the reaction H2* → 2 H* on Ru(0001) precovered with 1.3 (EtCp) per nm², 1.59 nm² cell by harmonic transition-state theory on r2SCAN+rVV10//rev-vdW-DF2 (remark: the same calculation in rev-vdW-DF2 missed its lab check on clean surfaces' barriers) → log10 of the reverse rate constant in s⁻¹ at 300 °C, per site at unit coverages 7.2, log10 of the reactive sticking coefficient at 300 °C, neglecting site blocking by the layer 0.0